When LiYbSb(210) (space group No. 62) is calculated with DFT (r2SCAN) (remark: on (210), C next to Li and Yb, H to Li, Sb and Yb), the r2SCAN E_act for CH₄_ads dissociation is 1.51 eV, the r2SCAN E_act for surface dissociation of CH₄ (gas-phase initial state) is 1.295 eV and the TS energy for CH₄ bond scission calculated with the r2SCAN meta-GGA is 1.30 eV.

When InVO₄(110) (space group No. 141) is calculated with DFT (r2SCAN), the surface energy per unit area is 0.8 J/m².

We ran DFT (r2SCAN) on BaMg3Ga2 (space group C2/m) and found that its mean atomic volume is 26 A^3/atom.

We ran r2SCAN+rVV10 on CsSnSe3 (space group P-1) and found that its modulus of rigidity (G) is 10 GPa and its Young's modulus E is 26 GPa.

When ZrRhZn(011) (space group No. 63) is calculated with DFT (r2SCAN), the surface energy per unit area is 1.7 J/m².

When a neutral Mn vacancy defect (v_Mn) in Na₃MnO₄ (space group No. 31) (Mn-rich chemical potentials) is calculated with r2SCAN+U, the ΔEf is 8.5 eV.

When Sc2Mn3RhSi4 (space group P-4m2) is calculated with DFT (r2SCAN), the theoretical density is 5.21 g/cc, the decomposition energy ΔEd (compound minus competing phases) is 24 meV/atom, the cohesive energy per atom is 4.87 eV per atom and the density of states at the Fermi level is 0.35 per eV per atom.

When a N interstitial (Nᵢ) in skutterudite CoAs₃ is calculated with a hydrogen-like model (on r2SCAN's band mass) (remark: a hydrogen-like estimate), the acceptor level position above Ev is 0.00 eV.

We ran DFT (r2SCAN) on GaHf₃N₂(101̄0) (space group No. 194) and found that its surface energy per unit area is 1.7 J/m².

We ran DFT (r2SCAN) on Zr₃SnO₇ (space group No. 4) and found that its bulk modulus B is 132 GPa.

When NbPt₂(110) (space group No. 71) is calculated with BEEF-vdW, on RPBE's structures, the CO adsorption energy (BEEF-vdW) is -1.07 eV.

When a N atom occupying a Te lattice site (N_Te) in BiSb₇Te₁₂ (space group No. 12) is calculated with a hydrogen-like model (on r2SCAN+rVV10's band mass) (remark: a hydrogen-like estimate), the deepest defect transition level, from the nearer of the VBM and CBM is 0.00 eV and the nitrogen acceptor ionization energy is 0.00 eV.

When ScMn₂Al₅ (space group No. 139) is calculated with DFT-PBEsol, the theoretical density is 4.05 g/cc, the decomposition energy ΔEd (compound minus competing phases) is 33 meV/atom and the density of states at the Fermi level is 0.33 per eV per atom.

When SmCrTeO₆ (space group No. 163) is calculated with r2SCAN+U, the mean atomic volume is 13 A^3/atom.

We ran r2SCAN+rVV10 on Sr(PF6)2 (space group P-4m2) and found that its theoretical density is 3.07 g/cc, its decomposition energy ΔEd (compound minus competing phases) is 3 meV/atom and its cohesive energy per atom is 4.46 eV per atom.

We ran hybrid DFT (HSE06) on Pt₂Sc₂O₇ (space group No. 227) and found that its mean atomic volume is 11 A^3/atom.

When Y₂Zn₅Si(131) (space group No. 63) is calculated with r2SCAN+rVV10, the surface energy per unit area is 1.6 J/m².

When KV₄O₁₀ (space group No. 63) is calculated with DFT (r2SCAN), the theoretical density is 3.37 g/cc, the decomposition energy ΔEd (compound minus competing phases) is -4 meV/atom, the cohesive energy per atom is 5.75 eV per atom and the density of states at the Fermi level is 0.14 per eV per atom.

We ran the study of a defect (r2SCAN, against HSE06's band edges) on a Ni interstitial (Niᵢ) in monoclinic LaTaO₄ and found that its ΔEf of the defect at midgap under optimal growth conditions for its formation is 0.64 eV and its energy to form the interstitial from its elemental reservoir at a mid-gap Fermi level is 0.64 eV.

We ran DFT (r2SCAN) on CdGaSbTe (space group No. 160) and found that its modulus of rigidity (G) is 23 GPa and its Young's modulus E is 59 GPa.

We ran r2SCAN0 on Ba24GeSi7O40 (space group I-4m2) and found that its calculated energy band gap is 6.0 eV.

When Zn2Sn2SbP3 (space group C2) is calculated with the study of doping limits (r2SCAN+rVV10, against HSE06's band edges), the E_CBM − E_pin for n-type doping is 0.203 eV and the p-type Fermi-level pinning energy above the valence-band maximum is -0.23 eV.

We ran r2SCAN+rVV10 on Cd₄TeSeS₂ (space group No. 121) and found that its theoretical density is 5.33 g/cc, its decomposition energy ΔEd (compound minus competing phases) is 24 meV/atom and its cohesive energy per atom is 2.76 eV per atom.

We ran r2SCAN+rVV10 on CaP(101̄0) (space group No. 189) (against: water) and found that its ionization potential (semilocal DFT) is 3.26 eV and its semilocal electron affinity χ = E_vac − EC is 2.67 eV.